DFT results

At the r2SCAN+U level, CoMnAlO4 [P4122] shows a highest phonon frequency of 733 cm-1, a highest longitudinal phonon frequency at gamma of 716 cm-1, a mean phonon frequency of 402 cm-1, a Debye temperature of the mean phonon frequency of 772 K, a widest phonon gap of 0 cm-1 and a zero point energy of 74.8 meV/atom.